| Compound | Symmetry | Case | Theory | Remark | Result |
|---|---|---|---|---|---|
| orthorhombic Lu2Pd2Si | Immm | - | PBEsol | - | bulk modulus 123 GPa |
| hexagonal AlHfZn4 | P6/mmm | - | r2SCAN+D3(BJ)-ATM | - | density of states within about 0.2 eV of the Fermi level 0.232 states/eV per atom |
| triclinic NaSr2InI2Br4 | P1 | at 2 GPa | r2SCAN+D3(BJ) | - | volume 33 Å³/atom |
| trigonal HfV2Rh9 | P-3m1 | +1.6% isotropic strain within the (0001) plane | r2SCAN-L | - | density of states within about 0.4 eV of the Fermi level 0.780 states/eV per atom |
| cubic CuAu3I4 | P-43m | - | N12 | - | transverse speed of sound in a polycrystal 1.052 km/s; elastic Debye temperature 112.0 K |
| trigonal Ba3SrNb2O9 | P-3m1 | - | DD-RSH-CAM | - | computed band gap 5.7 eV |
| tetragonal MoZnAl2 | I-4m2 | - | r2SCAN | doubtful: the average over energy may be far from the value at the Fermi level itself, and can even change the other way | density of states within about 0.2 eV of the Fermi level 0.117 states/eV per atom |
| monoclinic CdHg5Se2Te4 | Cm | - | HSE06 | - | formation energy -0.3 eV/atom |